DFT results

With hybrid DFT (HSE06), we obtain for MgCdHg2S4 (Pm) an a-axis length of 6.742 angstrom, a cell length b of 4.151 angstrom, a unit-cell edge length c of 7.145 angstrom, a volumetric mass density of 5.532 g/cc, an average nearest-neighbour interatomic distance of 2.505 angstrom and a lattice angle β of the conventional cell of 90.05 °.
In experiments on unstrained NH4I (cubic, Fm-3m), the refractive index is 1.6938 (single crystal, at 656 nm). Calculations on NH4I (Imm2) (on the lattice of NH4At) with HSE06+BSE (remark: doubtful: the result may have an error that comes from the set-up or the analysis) yield an optical gap (lowest bright exciton) of 7.141 eV and a n_BSE(589 nm) of 1.617.
As measured, unstrained InGaO3 (β-Ga2O3 type, C2/m) has a band gap of 3.3 eV (approximate). With SCAN+rVV10, we obtain for hexagonal InGaO3 (P63/mmc) (+2.25% shear strain between [0001] and [11-20]) a calculated band-gap energy of 2.11 eV.
With r2SCAN-L, we obtain for TiNb2CN2 (I4/mmm) a calculated band-gap energy of 0.00 eV.
Calculations on MoRhAg (Imm2) with DFT (PBEsol) yield a V/N of 14.9 Å3/atom.
With DFT (LDA), we obtain for FeCoNi2 (P4/mmm) (-2% equibiaxial strain in (001)) a V/N of 10.0 Å3/atom.
Calculations on Nb4Rh (R-3m) with DFT (r2SCAN) yield a ρab (phonon-limited, 300 K) of 23.98 μΩ-cm, a 300 K lattice-scattering resistivity along c of 23.18 μΩ-cm, a λe-ph of 0.532 and a conduction-electron mean free path at 300 K of 4.634 nm.
Calculations on Al2Zr2Zn (I4/mmm) with hybrid DFT (HSE06) yield a mean density of states in a window of roughly ±0.2 eV centred on EF of 0.577 states/eV per atom.
With WC+SOC, we obtain for Nb2Ru (I4/mmm) a mean density of states in a window of roughly ±0.2 eV centred on EF of 0.929 states/eV per atom and an avg. Fermi velocity vF of 3.920 10⁵ m/s.
With SOGGA11, we obtain for AuAlF6 (R-3) a V/N of 14.7 Å3/atom.
Calculations on ordered Ga0.5Al0.5N (P4/nmm) with hybrid DFT (HSE06) yield a calculated band-gap energy of 3.39 eV.
With HSE06+D3(BJ), we obtain for Al4S4BrClI2 (P1) (remark: doubtful) a CBM effective mass of 0.51 m_0.
With DFT (PBEsol), we obtain for BaSr2Bi2 (P-3m1) (fixed BaSr2Sb2 cell) (remark: doubtful: two programs disagree under PBEsol) a calculated band-gap energy of 0.86 eV.
Calculations on Sn3InO (Pm-3m) (+2% biaxial strain in the (001) plane, other dimensions held) with GAM yield a mean density of states in a window of roughly ±0.2 eV centred on EF of 0.393 states/eV per atom, an E_strained − E_unstrained of 5.502 meV atom⁻¹ and an average of the two in-plane principal stresses (tension taken as positive) of 2.021 GPa.
Calculations on AgTlSe (Pnma) (-0.8% equibiaxial strain in (010)) with PET-OMAD-S (machine-learned potential) yield an E_strained − E_unstrained of 0.449 meV atom⁻¹ and an average of the two in-plane principal stresses (tension taken as positive) of -0.364 GPa.
With DFT (PBEsol), we obtain for LaRh2NiB (P4/mmm) (remark: without LO-TO splitting) an ω_max(Γ) of 497 cm^-1.
Calculations on MgPb2SnSe4 (C2/m) with DFT (LDA) yield a V/N of 25.1 Å3/atom.
With DFT (PBEsol), we obtain for In2Ga2AsSbP2 (Pm) (at p = 2 GPa) (remark: without LO-TO splitting) an ω_max(Γ) of 368 cm^-1.
With DFT (PBEsol), we obtain for NiAs-type NbS (P6_3/mmc) (+2% strain applied along the [1-100] axis) (remark: without LO-TO splitting) an ω_max(Γ) of 394 cm^-1.
With hybrid DFT (HSE06), we obtain for TiRu2RhAl2 (Cmmm) a formation energy per atom of -1.10 eV atom⁻¹.
With DFT (r2SCAN), we obtain for MnCo4Al2In (Pmmm) (remark: doubtful) a formation energy per atom of -0.22 eV atom⁻¹.
Calculations on NaAlSi (P6_3/mmc) with DFT (r2SCAN) (remark: doubtful: two programs disagree under PBEsol) yield a lattice thermal conductivity in the c direction at 300 K of 1.367 W/mK.
Calculations on Mg2BiN (R-3m) with hybrid DFT (HSE06) yield a mean density of states in a window of roughly ±0.2 eV centred on EF of 0.087 states/eV per atom.
With DFT (LDA), we obtain for ScZn2 (Fd-3m) a mean density of states in a window of roughly ±0.4 eV centred on EF of 0.912 states/eV per atom.